Computed values

| crystal | symmetry | system | theory | remark | minimum xenon ion kinetic energy to reach the recoil threshold for any stable defect [eV] | minimum incident electron energy to transfer the threshold displacement energy (any surviving defect) [keV] |
|---|---|---|---|---|---|---|
| cubic GaSb | #216 | Ga primary knock-on atom (PKA), T = 0 K, N = 144 atoms, CN = 4 (Sb), PKA direction [0.34 0.92 -1], 49° off the PKA→Sb bond vector, impact parameter b = 1.1 Å to Ga 4.2 Å ahead | r2SCAN molecular dynamics | not checked against measurements; from the kinematics of one head-on collision with a free atom | 7.29 | 179 |